Computed values

## orthorhombic La5Sn2Ge [No. 55]
r2SCAN results
remark: metallic, and in good metals electrons carry most of the heat
B/G ratio: 1.97
longitudinal sound velocity: 3.62 km/s
transverse speed of sound: 1.99 km/s
mean acoustic wave velocity: 2.22 km/s
Debye temperature T_D: 205 K
minimum lattice contribution to the thermal conductivity: 0.41 W/m-K

## orthorhombic Y3Mg2Ir3Zn [No. 38]
r2SCAN results
partial DOS of Y 4d states at E_F per eV and Y atom: 0.55
partial DOS of Ir 5d states at E_F per eV and Ir atom: 0.28
partial DOS of Zn 3d states at E_F per eV and Zn atom: 0.010

## orthorhombic Mg6NiCu5 [No. 71]
r2SCAN results
spectral position of the reflectivity minimum: 670 nm
dip reflectivity R_dip: 71 %

## Ag2GeTe3 [Imm2]
r2SCAN+rVV10 results
ε″ (interband, 3 eV): 7.6
ε″ (interband, 5 eV): 9.3

## tetragonal La4Zn3Ge [No. 123]
r2SCAN results
N(E_F): 0.96 per eV per atom

## triclinic C20H32CdN4O6S2 [No. 2]
r2SCAN+rVV10 results
shear modulus μ: 7.3 GPa
E-modulus: 19.1 GPa
lateral contraction ratio ν: 0.30
density ρ: 1.78 g cm⁻³
K: 15.1 GPa
A^U: 2.7

## monoclinic C12H15NO5S [No. 4]
r2SCAN+rVV10 results
H–N nearest-neighbor distance: 1.01 Å
C–H nearest-neighbor distance: 1.08 Å
C–O nearest-neighbor distance: 1.22 Å
smallest carbon–carbon separation d_min: 1.39 Å
O–S nearest-neighbor distance: 1.43 Å

## La2Ni4SnGe3 [P-4m2]
r2SCAN results
partial DOS of Ge 4p states at E_F per eV and Ge atom: 0.44